Relaxed structures from a DFT study of interstitial H near the interface of Al2O3 on Si(001)

They can include metastable forms and reference structures, such as a clean host or a free molecule. Learned potentials proposed many of the starting structures, and made any amorphous part.

A periodic cell (Al54H5O93Si104, net moment 1 μB), relaxed in r2SCAN:
256
Lattice="10.8885 0 0 0 10.8885 0 0.0498 0.3116 31.9149" pbc="T T T"
O 1.46 4.238 0.011
O 4.036 7.074 0.093
Si 8.362 2.569 0.542
Si 0.244 5.285 0.525
Si 5.109 5.904 0.528
Si 6.003 10.422 0.487
Si 7.732 8.75 0.63
Si 10.694 0.428 0.68
Si 2.564 3.178 0.691
Si 3.045 8.241 0.695
Si 6.867 1.323 1.839
Si 1.389 6.95 1.802
Si 6.806 6.957 1.835
Si 9.569 4.148 1.868
Si 9.493 9.678 1.875
Si 1.43 1.538 1.954
Si 4.107 4.326 1.98
Si 4.31 9.663 1.989
Si 2.841 0.136 3.229
Si 5.515 2.821 3.152
Si 8.208 5.571 3.159
Si 0.035 8.295 3.17
Si 8.208 0.118 3.345
Si 0.006 2.838 3.322
Si 2.71 5.644 3.309
Si 5.54 8.251 3.367
Si 6.862 4.194 4.545
Si 4.159 1.514 4.598
Si 1.387 4.227 4.642
Si 9.562 6.934 4.561
Si 1.421 9.651 4.551
Si 9.569 1.477 4.684
Si 4.11 6.937 4.675
Si 6.883 9.62 4.704
Si 0.075 0.1 5.967
Si 5.493 0.133 5.992
Si 2.773 2.849 5.965
Si 8.197 2.865 5.984
Si 5.496 5.535 5.952
Si 0.024 5.588 5.975
Si 2.751 8.311 5.986
Si 8.248 8.258 6.012
Si 1.421 1.47 7.336
Si 4.139 4.194 7.326
Si 9.567 4.216 7.346
Si 1.403 6.934 7.349
Si 6.854 6.894 7.339
Si 9.613 9.637 7.344
Si 4.119 9.655 7.349
Si 6.857 1.49 7.36
Si 2.762 0.109 8.716
Si 8.243 0.111 8.697
Si 0.044 2.829 8.691
Si 5.482 2.849 8.704
Si 2.783 5.551 8.685
Si 8.214 5.559 8.718
Si 0.059 8.292 8.719
Si 5.491 8.274 8.69
Si 4.132 1.469 10.049
Si 1.417 4.185 10.045
Si 6.877 9.629 10.049
Si 9.587 1.468 10.091
Si 6.857 4.193 10.07
Si 4.145 6.898 10.065
Si 9.57 6.947 10.063
Si 1.403 9.639 10.1
Si 5.532 0.135 11.377
Si 2.754 2.793 11.4
Si 8.186 2.815 11.432
Si 0.055 5.574 11.369
Si 5.546 5.575 11.443
Si 2.77 8.245 11.413
Si 8.213 8.28 11.451
Si 0.043 10.99 11.483
Si 4.18 4.128 12.691
Si 9.546 4.249 12.699
Si 4.196 9.621 12.671
Si 6.85 1.446 12.84
Si 1.427 1.457 12.838
Si 1.393 6.89 12.782
Si 6.903 6.926 12.875
Si 9.525 9.644 12.86
Si 10.849 2.889 14.028
Si 2.835 5.473 13.984
Si 5.52 8.373 14.123
Si 2.873 10.902 14.067
Si 5.482 2.825 14.162
Si 8.279 5.521 14.213
Si 10.892 8.232 14.153
Si 8.156 11.002 14.283
Si 1.459 4.132 15.32
Si 4.152 6.894 15.278
Si 1.452 9.581 15.403
Si 4.154 1.398 15.518
Si 9.517 1.622 15.515
Si 6.86 4.154 15.55
Si 9.593 6.908 15.658
Si 6.756 9.663 15.729
Si 0.482 0.552 16.392
Si 2.193 2.196 16.416
Si 2.653 8.007 16.646
Si 0.486 5.723 16.688
Si 5.728 5.869 16.655
Si 8.004 2.689 17.041
Si 7.976 8.083 16.995
Si 5.617 0.426 17.109
O 1.575 6.864 17.32
O 6.859 6.9 17.343
O 7.006 1.355 17.547
H 0.166 0.335 17.844
H 4.943 5.305 17.768
O 3.581 8.614 17.807
O 2.308 2.333 18.118
O 0.316 4.924 18.151
O 8.625 8.757 18.342
O 8.39 3.304 18.468
O 5.189 0.407 18.758
H 10.092 7.879 18.758
Al 1.205 3.559 18.89
Al 1.657 0.909 19.191
O 1.626 10.09 19.231
Al 7.051 0.886 19.427
Al 1.101 6.147 19.499
O 10.575 7.431 19.489
Al 3.713 8.277 19.478
O 0.402 2.152 19.615
O 2.329 4.709 19.626
O 8.822 0.608 19.662
O 5.408 7.635 19.659
O 5.275 4.809 19.829
O 7.921 5.572 19.866
Al 8.685 9.593 19.945
O 2.172 7.53 20.045
Al 7.755 3.76 20.126
Al 6.267 6.161 20.069
O 6.635 2.346 20.288
O 6.955 10.112 20.27
Al 4.384 0.287 20.419
Al 0.983 8.943 20.356
O 2.842 1.142 20.51
Al 9.902 1.652 20.601
Al 3.801 4.51 20.598
O 10.831 5.422 20.677
Al 9.269 6.436 20.703
O 4.239 9.465 20.691
O 10.258 9.624 20.78
Al 5.96 8.777 20.96
O 8.258 8.036 21.053
O 9.199 3.203 21.157
O 4.088 3.095 21.628
O 6.163 6.642 21.811
O 5.307 0.769 21.854
O 10.641 0.96 22.03
Al 2.62 2.119 21.978
Al 5.858 2.549 22.034
O 6.959 4.065 22.044
O 3.409 5.613 22.005
O 1.433 3.472 22.062
O 1.427 9.32 22.13
Al 10.547 4.478 22.178
O 9.029 5.657 22.348
Al 10.631 10.06 22.512
O 6.213 9.182 22.697
Al 4.705 6.51 22.766
Al 8.277 8.388 22.834
O 7.443 1.692 22.876
Al 6.724 10.967 22.857
Al 8.364 3.173 22.977
Al 2.185 4.785 22.982
Al 7.261 5.585 23.106
O 0.729 5.678 23.191
O 10.061 8.327 23.188
O 8.395 10.187 23.177
O 2.063 1.189 23.349
O 4.008 7.989 23.295
Al 2.472 8.826 23.418
O 10.112 3.175 23.494
Al 0.282 1.718 23.665
O 5.327 2.749 23.928
O 5.491 5.573 23.993
Al 0.042 7.056 24.044
O 7.652 7.187 23.967
Al 5.027 9.25 24.238
O 7.946 4.34 24.349
O 10.687 10.871 24.251
O 2.97 4.079 24.365
O 3.284 9.969 24.532
O 5.839 10.875 24.481
O 1.504 7.942 24.619
Al 4.736 4.2 24.677
Al 9.065 10.501 24.816
Al 2.225 0.527 25.077
Al 5.131 1.455 25.063
O 1.021 2.031 25.432
O 10.226 6.228 25.423
Al 8.861 5.091 25.612
Al 7.383 7.705 25.646
O 5.701 8.346 25.642
O 3.499 1.647 25.694
O 8.534 9.075 25.694
Al 2.303 3.203 25.869
O 8.552 0.644 26.165
Al 1.977 8.433 26.282
O 7.695 6.121 26.448
O 1.508 10.233 26.402
O 4.453 4.353 26.455
O 1.841 4.965 26.488
O 5.896 2.057 26.55
O 9.875 4.247 26.822
O 3.467 7.463 26.769
Al 0.273 5.748 26.943
Al 3.375 5.719 27.062
Al 7.364 1.402 27.175
O 0.795 7.527 27.233
Al 5.188 8.138 27.416
Al 8.23 9.776 27.362
Al 4.714 2.877 27.653
O 7.255 8.31 27.684
Al 0.433 10.892 27.694
O 2.716 2.929 27.751
O 9.958 9.744 27.919
Al 9.686 2.991 28
O 7.973 2.669 28.18
Al 7.61 6.603 28.176
O 7.056 10.912 28.206
O 10.618 1.525 28.335
O 5.649 6.566 28.262
O 4.678 9.454 28.369
O 9.436 6.889 28.533
Al 10.619 8.156 28.508
O 0.532 5.221 28.692
O 4.427 1.368 28.75
O 3.311 5.298 28.846
Al 2.698 1.549 28.944
O 5.596 3.794 28.928
O 1.8 10.939 28.91
Al 1.915 4.198 28.955
Al 5.456 10.775 29.115
O 7.956 5.234 29.296
Al 5.001 5.414 29.411
Al 7.272 3.648 29.529
Al 9.811 5.41 29.628
O 9.917 3.521 29.69
O 1.647 2.675 29.918
O 0.531 8.598 29.914
Al 10.842 2.066 30.19
Al 1.405 9.948 30.369
O 5.707 10.931 30.831
O 0.404 0.427 31.029
O 5.531 5.54 31.027
O 7.534 3.154 31.144
O 10.301 6.018 31.169
H 8.197 8.684 31.158
H 3.437 2.869 31.529
O 2.643 9.597 31.466
O 9.779 1.969 31.872

A periodic cell (Al54H5O93Si104, charge -1), relaxed in r2SCAN:
256
Lattice="10.8885 0 0 0 10.8885 0 0.0498 0.3116 31.9149" pbc="T T T"
O 1.469 4.252 0.015
O 4.05 7.096 0.091
Si 8.368 2.578 0.542
Si 0.247 5.293 0.518
Si 5.118 5.92 0.518
Si 6.011 10.43 0.492
Si 7.748 8.765 0.626
Si 10.702 0.435 0.673
Si 2.576 3.19 0.676
Si 3.052 8.256 0.694
Si 6.88 1.332 1.841
Si 1.399 6.959 1.795
Si 6.824 6.968 1.823
Si 1.447 1.547 1.939
Si 9.581 4.156 1.866
Si 9.509 9.69 1.875
Si 4.123 4.335 1.967
Si 4.322 9.672 1.991
Si 5.534 2.838 3.148
Si 2.859 0.155 3.225
Si 8.227 5.587 3.153
Si 0.055 8.31 3.167
Si 8.228 0.132 3.344
Si 0.03 2.85 3.313
Si 2.73 5.656 3.298
Si 5.563 8.263 3.36
Si 6.884 4.211 4.539
Si 1.444 9.667 4.546
Si 4.18 1.532 4.594
Si 1.412 4.24 4.633
Si 9.585 6.949 4.557
Si 9.595 1.491 4.677
Si 4.135 6.949 4.664
Si 6.906 9.633 4.699
Si 5.523 5.555 5.946
Si 0.103 0.119 5.963
Si 5.52 0.151 5.984
Si 2.8 2.87 5.964
Si 8.227 2.884 5.975
Si 0.055 5.605 5.966
Si 2.782 8.329 5.975
Si 8.276 8.277 6.01
Si 1.45 1.49 7.331
Si 4.17 4.216 7.324
Si 9.602 4.232 7.336
Si 6.885 6.911 7.335
Si 1.439 6.952 7.336
Si 4.15 9.672 7.341
Si 9.644 9.656 7.341
Si 6.887 1.508 7.35
Si 2.796 0.131 8.708
Si 8.276 0.135 8.692
Si 0.076 2.85 8.691
Si 5.521 2.874 8.697
Si 2.819 5.578 8.685
Si 8.256 5.579 8.708
Si 0.103 8.312 8.707
Si 5.524 8.294 8.688
Si 4.166 1.498 10.036
Si 1.452 4.211 10.041
Si 9.623 6.964 10.049
Si 6.912 9.653 10.042
Si 9.618 1.488 10.095
Si 6.905 4.213 10.062
Si 4.182 6.925 10.072
Si 1.442 9.66 10.093
Si 5.568 0.167 11.369
Si 2.796 2.823 11.4
Si 8.23 2.845 11.447
Si 0.096 5.598 11.379
Si 5.598 5.594 11.435
Si 2.808 8.28 11.427
Si 8.274 8.307 11.434
Si 0.079 0.117 11.483
Si 4.231 4.156 12.684
Si 9.605 4.264 12.723
Si 4.233 9.674 12.68
Si 1.452 1.486 12.83
Si 6.885 1.465 12.845
Si 1.44 6.913 12.793
Si 6.98 6.945 12.847
Si 9.578 9.652 12.87
Si 2.885 5.484 13.992
Si 0.037 2.933 14.08
Si 5.617 8.419 14.079
Si 2.895 10.948 14.096
Si 5.501 2.838 14.177
Si 8.347 5.56 14.242
Si 0.033 8.234 14.195
Si 8.209 11.023 14.29
Si 4.247 6.955 15.197
Si 1.472 4.245 15.375
Si 1.483 9.609 15.416
Si 9.56 1.644 15.533
Si 6.895 4.176 15.535
Si 4.122 1.471 15.574
Si 9.675 6.892 15.737
Si 6.813 9.676 15.733
Si 0.531 0.594 16.416
Si 2.188 2.322 16.582
Si 5.746 5.891 16.621
Si 2.758 8.02 16.601
Si 0.497 5.699 16.979
Si 8.025 8.076 17.027
Si 5.607 0.432 17.099
Si 8.013 2.712 17.054
O 1.839 6.758 17.084
O 6.886 6.893 17.31
O 6.98 1.385 17.518
O 0.246 4.213 17.697
H 4.923 5.343 17.715
O 3.63 8.683 17.784
H 0.199 0.342 17.852
O 2.258 2.301 18.253
H 0.111 6.372 18.372
O 8.554 8.733 18.411
O 8.307 3.328 18.496
O 5.196 0.395 18.752
Al 0.91 3.617 19.185
Al 1.637 0.862 19.255
O 1.531 10.035 19.303
Al 7.007 0.91 19.409
Al 3.727 8.295 19.455
O 8.766 0.629 19.591
O 2.304 4.741 19.592
O 5.439 7.641 19.616
O 0.366 2.013 19.756
O 5.264 4.774 19.803
Al 1.084 6.177 19.824
O 7.895 5.599 19.893
Al 8.65 9.64 19.93
Al 6.223 6.147 20.034
O 2.243 7.541 20.054
Al 7.713 3.761 20.153
O 6.582 2.339 20.312
O 6.923 10.18 20.336
Al 4.408 0.238 20.439
O 10.888 4.798 20.368
O 10.706 7.326 20.423
Al 0.867 8.863 20.43
Al 3.765 4.474 20.534
O 2.854 1.046 20.559
Al 9.837 1.541 20.656
O 4.286 9.425 20.713
Al 9.135 6.581 20.76
O 10.163 9.747 20.824
Al 6.029 8.733 20.96
O 8.09 8.105 21.101
O 9.107 3.103 21.206
O 4.057 3.079 21.612
O 6.116 6.62 21.794
O 5.25 0.763 21.912
Al 2.64 2.038 22
Al 5.814 2.542 22.039
O 6.923 4.066 22.047
O 3.381 5.564 21.985
O 10.54 0.957 22.148
O 1.424 3.352 22.133
Al 10.502 4.364 22.07
O 1.355 9.312 22.177
O 9.069 5.639 22.287
Al 10.581 10.059 22.561
Al 4.652 6.491 22.736
O 6.21 9.157 22.74
O 7.366 1.699 22.928
Al 2.154 4.73 22.95
Al 8.178 8.453 22.884
Al 6.671 10.967 22.886
Al 8.329 3.147 22.986
O 0.702 5.676 22.982
Al 7.216 5.576 23.087
O 9.968 8.346 23.224
O 3.976 7.973 23.289
O 8.341 10.229 23.257
O 2.048 1.131 23.382
Al 2.428 8.788 23.415
O 10.079 3.191 23.518
Al 0.266 1.731 23.687
O 5.261 2.753 23.942
Al 10.881 7.007 23.925
O 5.448 5.581 23.987
O 7.632 7.157 23.962
O 7.905 4.347 24.332
Al 4.984 9.219 24.251
O 10.689 10.847 24.327
O 2.923 4.101 24.385
O 5.762 10.855 24.505
O 1.459 7.861 24.584
O 3.219 9.887 24.599
Al 4.693 4.214 24.675
Al 9.063 10.482 24.864
Al 2.171 0.483 25.093
Al 5.081 1.45 25.068
O 10.248 6.154 25.339
O 0.986 2.031 25.451
Al 8.852 5.076 25.578
Al 7.358 7.682 25.638
O 3.452 1.617 25.707
O 5.679 8.321 25.653
O 8.502 9.051 25.729
Al 2.284 3.179 25.868
O 8.531 0.62 26.21
Al 1.939 8.409 26.231
O 1.463 10.202 26.425
O 4.441 4.346 26.46
O 1.831 4.935 26.526
O 7.715 6.121 26.451
O 5.864 2.039 26.557
O 9.843 4.241 26.817
O 3.432 7.454 26.766
Al 0.256 5.731 26.902
Al 3.368 5.714 27.064
Al 7.328 1.384 27.19
O 0.746 7.508 27.195
Al 5.162 8.129 27.423
Al 8.197 9.758 27.39
Al 4.694 2.868 27.658
O 7.211 8.302 27.722
Al 0.401 10.88 27.704
O 2.711 2.917 27.753
O 9.928 9.734 27.95
Al 9.656 2.985 27.994
O 7.945 2.656 28.187
O 5.616 6.539 28.24
Al 7.593 6.599 28.178
O 7.022 10.9 28.229
O 10.591 1.52 28.339
O 4.649 9.431 28.399
Al 10.611 8.142 28.499
O 9.401 6.906 28.566
O 0.496 5.226 28.675
O 4.407 1.358 28.767
Al 2.679 1.551 28.948
O 5.574 3.78 28.941
Al 1.885 4.202 28.909
O 3.289 5.293 28.851
O 1.78 10.947 28.911
Al 5.427 10.761 29.129
O 7.935 5.226 29.293
Al 4.979 5.403 29.407
Al 7.254 3.641 29.533
Al 9.791 5.412 29.621
O 9.892 3.519 29.683
O 1.623 2.689 29.907
O 0.562 8.579 29.887
Al 10.826 2.067 30.177
Al 1.403 9.943 30.359
O 5.696 10.933 30.843
O 0.393 0.422 31.022
O 5.529 5.554 31.016
O 7.527 3.162 31.153
O 10.295 6.011 31.165
H 8.216 8.708 31.153
H 3.441 2.887 31.505
O 2.636 9.615 31.474
O 9.783 1.977 31.871

A periodic cell (Al54H5O93Si104, charge -1), relaxed in r2SCAN:
256
Lattice="10.8885 0 0 0 10.8885 0 0.0498 0.3116 31.9149" pbc="T T T"
O 1.43 4.234 0.055
O 4.027 7.095 0.108
Si 8.364 2.586 0.546
Si 0.225 5.296 0.533
Si 5.1 5.923 0.53
Si 6.001 10.431 0.496
Si 7.731 8.762 0.641
Si 10.693 0.453 0.673
Si 2.551 3.185 0.699
Si 3.034 8.257 0.716
Si 6.864 1.339 1.841
Si 1.377 6.962 1.81
Si 6.798 6.973 1.842
Si 9.554 4.167 1.881
Si 9.494 9.701 1.875
Si 1.424 1.549 1.965
Si 4.101 4.339 1.978
Si 4.307 9.679 2.002
Si 2.837 0.154 3.238
Si 5.511 2.839 3.153
Si 8.197 5.591 3.169
Si 0.03 8.316 3.174
Si 8.206 0.136 3.347
Si 10.889 2.857 3.327
Si 2.705 5.658 3.312
Si 5.537 8.269 3.376
Si 4.153 1.536 4.603
Si 1.381 4.247 4.647
Si 6.851 4.215 4.551
Si 9.555 6.958 4.565
Si 1.414 9.671 4.557
Si 9.563 1.498 4.688
Si 4.103 6.956 4.678
Si 6.88 9.641 4.709
Si 0.069 0.123 5.971
Si 5.488 0.156 5.994
Si 2.768 2.873 5.973
Si 8.19 2.887 5.987
Si 0.018 5.612 5.978
Si 5.489 5.558 5.957
Si 2.745 8.334 5.988
Si 8.243 8.28 6.019
Si 1.414 1.494 7.341
Si 4.132 4.223 7.334
Si 9.559 4.242 7.347
Si 6.848 6.916 7.345
Si 1.396 6.962 7.348
Si 9.606 9.663 7.348
Si 6.848 1.516 7.362
Si 4.112 9.68 7.351
Si 2.756 0.136 8.721
Si 8.235 0.139 8.698
Si 0.033 2.856 8.694
Si 5.478 2.878 8.709
Si 2.776 5.587 8.69
Si 8.208 5.58 8.727
Si 0.054 8.319 8.721
Si 5.485 8.299 8.694
Si 1.404 4.223 10.04
Si 6.867 9.66 10.049
Si 4.124 1.504 10.052
Si 9.573 1.497 10.096
Si 6.852 4.214 10.085
Si 4.14 6.93 10.076
Si 9.568 6.973 10.064
Si 1.396 9.666 10.104
Si 5.524 0.17 11.383
Si 2.745 2.842 11.401
Si 0.045 5.601 11.383
Si 2.768 8.285 11.428
Si 0.027 0.129 11.486
Si 8.177 2.834 11.461
Si 5.538 5.599 11.456
Si 8.21 8.311 11.45
Si 4.167 4.162 12.713
Si 9.537 4.278 12.723
Si 4.187 9.673 12.687
Si 1.402 1.51 12.822
Si 1.391 6.921 12.789
Si 6.842 1.45 12.874
Si 6.895 6.963 12.869
Si 9.513 9.678 12.866
Si 2.832 5.514 14.028
Si 10.839 2.927 14.076
Si 5.554 8.442 14.13
Si 2.858 10.981 14.073
Si 5.45 2.835 14.19
Si 8.276 5.573 14.236
Si 10.87 8.257 14.158
Si 8.124 10.97 14.338
Si 4.168 6.98 15.264
Si 1.457 4.168 15.377
Si 1.426 9.657 15.364
Si 9.49 1.633 15.535
Si 6.829 4.19 15.542
Si 4.125 1.423 15.596
Si 9.591 6.951 15.687
Si 6.856 9.517 15.825
Si 0.462 0.59 16.424
Si 2.175 2.258 16.573
Si 2.669 8.129 16.617
Si 0.512 5.794 16.749
Si 5.651 5.864 16.671
Si 5.651 0.331 17.09
Si 7.943 2.716 17.054
O 1.579 7 17.17
Si 8.102 7.857 17.399
O 6.962 1.373 17.518
O 6.757 6.795 17.491
H 4.754 5.243 17.671
O 3.571 8.746 17.797
H 0.157 0.303 17.857
O 2.188 2.362 18.237
O 0.409 5.045 18.213
H 8.953 6.983 18.315
O 8.196 9.157 18.413
O 8.251 3.344 18.489
O 5.265 0.291 18.761
Al 1.067 3.639 19.238
Al 1.611 0.867 19.293
O 1.511 10.04 19.31
Al 7.002 0.909 19.425
Al 3.719 8.322 19.462
O 2.506 4.692 19.564
O 5.423 7.695 19.598
O 8.751 0.668 19.672
O 0.339 2.069 19.687
Al 1.174 6.063 19.746
O 5.407 4.737 19.789
O 7.889 5.588 19.91
Al 6.25 6.205 19.922
O 2.259 7.492 20.009
Al 8.606 9.728 20.023
O 10.718 7.222 20.138
Al 7.583 3.79 20.152
O 6.522 2.313 20.324
Al 4.453 0.212 20.432
Al 0.859 8.793 20.376
O 2.915 1.076 20.489
Al 9.832 1.649 20.649
Al 3.904 4.459 20.554
O 0.314 4.68 20.595
Al 9.105 6.658 20.636
O 6.886 10.302 20.62
O 4.266 9.416 20.755
O 10.169 9.652 20.821
Al 6.01 8.697 21.029
O 8.072 8.14 21.07
O 9.053 3.172 21.167
O 4.136 3.092 21.634
O 6.092 6.655 21.734
O 5.113 0.788 21.991
O 3.393 5.525 21.986
O 10.616 0.956 22.055
Al 2.891 1.878 22.075
Al 5.831 2.529 22.081
O 6.914 4.07 22.059
Al 10.402 4.486 22.134
O 1.379 9.225 22.125
O 9.077 5.745 22.209
O 1.576 3.08 22.407
Al 10.646 10.057 22.531
Al 4.65 6.489 22.721
O 6.213 9.109 22.791
Al 6.672 10.916 22.796
O 7.355 1.671 22.878
Al 8.23 8.444 22.885
Al 8.32 3.121 22.964
Al 2.178 4.642 22.956
O 0.719 5.601 23.062
Al 7.229 5.597 23.061
O 10.009 8.312 23.188
O 8.364 10.22 23.234
O 2.195 0.861 23.329
O 3.983 7.974 23.273
O 10.077 3.198 23.428
Al 2.437 8.784 23.414
Al 0.464 1.852 23.481
Al 10.919 7 23.941
O 5.304 2.765 23.973
O 5.494 5.6 23.958
O 7.668 7.151 23.953
O 7.96 4.367 24.295
Al 5.003 9.19 24.283
O 10.756 10.819 24.257
O 3 4.178 24.435
O 5.755 10.84 24.475
O 1.477 7.843 24.575
Al 4.766 4.243 24.698
O 3.206 9.744 24.766
Al 9.13 10.496 24.825
Al 2.153 0.451 25.082
Al 5.099 1.431 25.064
O 1.057 2.078 25.278
O 10.264 6.174 25.359
Al 8.879 5.079 25.579
Al 7.406 7.687 25.631
O 3.465 1.586 25.675
O 5.724 8.3 25.66
O 8.552 9.058 25.701
Al 2.341 3.166 25.832
O 8.567 0.619 26.188
Al 2.031 8.469 26.181
O 7.732 6.114 26.444
O 1.443 10.246 26.441
O 4.519 4.368 26.48
O 5.886 2.025 26.554
O 1.86 4.909 26.595
O 9.875 4.24 26.806
O 3.486 7.452 26.761
Al 0.288 5.772 26.912
Al 3.416 5.722 27.056
Al 7.363 1.382 27.172
O 0.821 7.545 27.177
Al 5.202 8.125 27.424
Al 8.235 9.766 27.361
O 2.767 2.891 27.71
Al 4.744 2.876 27.665
O 7.259 8.307 27.702
Al 0.413 10.88 27.737
Al 9.676 2.995 27.987
O 9.945 9.74 27.96
O 7.967 2.662 28.172
Al 7.626 6.606 28.169
O 7.06 10.904 28.219
O 10.622 1.539 28.328
O 5.666 6.553 28.265
O 4.688 9.436 28.39
O 9.449 6.905 28.527
Al 10.658 8.15 28.475
O 0.515 5.251 28.682
O 4.447 1.366 28.777
Al 1.913 4.214 28.797
O 3.331 5.29 28.836
Al 2.717 1.558 28.938
O 1.806 10.96 28.932
O 5.614 3.787 28.951
Al 5.464 10.766 29.121
O 7.969 5.242 29.294
Al 5.01 5.407 29.412
Al 7.296 3.651 29.527
Al 9.821 5.427 29.616
O 9.906 3.53 29.679
O 1.653 2.725 29.857
O 0.57 8.599 29.887
Al 10.866 2.099 30.168
Al 1.411 9.959 30.371
O 5.708 10.923 30.843
O 0.407 0.454 31.026
O 5.526 5.561 31.034
O 7.535 3.171 31.152
O 10.289 6.023 31.174
H 8.195 8.696 31.169
H 3.405 2.865 31.531
O 2.621 9.626 31.506
O 9.785 1.998 31.88
